formula & space group & case & functional & remark & result \\
\hline
Mo1 Se4 W1 & - & 2D form, +0.75% uniaxial strain along the shortest lattice vector & SevenNet-l3i5 (machine-learned potential) & - & E(ε) − E(0) 0.378 meV per atom; uniaxial membrane stress (negative in compression) 0.501 N/m \\
ζ′-Au$_5$Sn & - & +0.8% (10-10) biaxial strain & DFT (r2SCAN) & doubtful & E(ε) − E(0) 0.681 meV per atom \\
Hf1 O8 Ti1 V2 & #6 & +2.4% (010) biaxial strain & DFT (r2SCAN) & doubtful: it includes the strain energy of another functional's geometry & E(ε) − E(0) 6.520 meV per atom \\
As5 Ni1 Os3 Sb3 & #6 & -3% biaxial strain in (001), no Poisson relaxation & PET-OMat-S (machine-learned potential) & - & E(ε) − E(0) 35.54 meV per atom; avg. in-plane stress (+ = tension) -10.85 GPa \\
fct FePt & - & +1.6% biaxial strain in (001), no Poisson relaxation & SevenNet-0 (machine-learned potential) & - & E(ε) − E(0) 8.676 meV per atom; avg. in-plane stress (+ = tension) 6.283 GPa \\
spinel CdIn2O4 & Fd-3m & +1% uniaxial strain along [110] & WC & - & E(ε) − E(0) 0.479 meV per atom; uniaxial stress (+ tensile, − compressive) 1.260 GPa \\
cinnabar-type HgTe & - & +2.25% biaxial strain in (0001), no Poisson relaxation & DFT (r2SCAN) & - & E(ε) − E(0) 2.374 meV per atom; avg. in-plane stress (+ = tension) 0.471 GPa \\
Ba1 O6 Sr1 Ti2 & #123 & shear strain of +4.5% between the [110] and [001] directions & SevenNet-0 (machine-learned potential) & - & E(ε) − E(0) 6.151 meV per atom; shear stress 4.180 GPa \\
HfTi3Si2Ge2 & Pm & -1% uniaxial strain along [100] & PET-OMAD-S (machine-learned potential) & - & E(ε) − E(0) 1.169 meV per atom; uniaxial stress (+ tensile, − compressive) -2.422 GPa \\
Hf3 N6 Nb2 Zr1 & #156 & -1.2% (0001) biaxial strain & PET-OMat-S (machine-learned potential) & - & E(ε) − E(0) 3.856 meV per atom; avg. in-plane stress (+ = tension) -4.498 GPa \\
Cd1 Hg1 S2 & #115 & uniaxial strain ε = -1% along [110] & DFT-PBEsol & - & E(ε) − E(0) 0.217 meV per atom; uniaxial stress (+ tensile, − compressive) -0.250 GPa \\
Tl6SiGeF14 & Cmmm & -1.2% biaxial strain in the (100) plane & DFT-PBEsol & - & E(ε) − E(0) 1.348 meV per atom; avg. in-plane stress (+ = tension) -0.828 GPa \\
Fe1 Li2 O3 & #12 & +2% (001) biaxial strain & PET-OMat-S (machine-learned potential) & - & E(ε) − E(0) 5.814 meV per atom; avg. in-plane stress (+ = tension) 5.005 GPa \\
PbGeSi14 & P-42m & +2% biaxial strain in the (100) plane, other dimensions held & PET-MAD-S 1.6 (machine-learned potential) & - & E(ε) − E(0) 9.511 meV per atom; avg. in-plane stress (+ = tension) 3.411 GPa \\
MnFe4 & I4/mmm & +2% biaxial strain in the (001) plane, other dimensions held & MEAM (force field) & doubtful: it relaxed to a cell whose proportions differ from the given one's by over 8% & E(ε) − E(0) 9.560 meV per atom; avg. in-plane stress (+ = tension) 6.106 GPa \\
Co2 Ni1 Ru2 Si10 & #8 & +2% (001) biaxial strain & MACE-MPA-0 (machine-learned potential) & - & E(ε) − E(0) 6.673 meV per atom; avg. in-plane stress (+ = tension) 3.767 GPa \\
Na2ZnGe & Cmcm & +2.4% shear strain between [010] and [100] & revPBE & - & E(ε) − E(0) 0.444 meV per atom; shear stress 0.260 GPa \\
Cd1 Te3 Zn2 & #20 & +0.75% (100) biaxial strain & PET-OMAD-S+D3(BJ) (machine-learned potential) & - & E(ε) − E(0) 0.556 meV per atom; avg. in-plane stress (+ = tension) 0.411 GPa \\
Ge1 Mg4 N8 Si2 Sn1 & #1 & uniaxial strain ε = +0.75% along [100] & PET-OMAD-S (machine-learned potential) & - & E(ε) − E(0) 0.402 meV per atom; uniaxial stress (+ tensile, − compressive) 1.516 GPa \\
Cu6 Ir3 Pt1 & #187 & +2.4% (0001) biaxial strain & PET-OMAD-S (machine-learned potential) & - & E(ε) − E(0) 19.11 meV per atom; avg. in-plane stress (+ = tension) 9.243 GPa \\
Al1 As1 O4 & #82 & -0.8% (001) biaxial strain & DFT-PBEsol & - & E(ε) − E(0) 0.388 meV per atom; avg. in-plane stress (+ = tension) -0.247 GPa \\
Al1 N4 Sc3 & #65 & uniaxial [001] strain of +2%, laterally clamped & DFT (r2SCAN) & - & E(ε) − E(0) 5.897 meV per atom; uniaxial stress (+ tensile, − compressive) 8.687 GPa \\
KH2PO3Te & Cm & -1.2% uniaxial strain along [010] & DFT (r2SCAN) & - & E(ε) − E(0) 0.394 meV per atom; uniaxial stress (+ tensile, − compressive) -0.520 GPa \\
Mg3Zn5S8 & Pm & +2% biaxial strain in the (100) plane & PET-OMAD-S (machine-learned potential) & - & E(ε) − E(0) 5.538 meV per atom; avg. in-plane stress (+ = tension) 2.166 GPa \\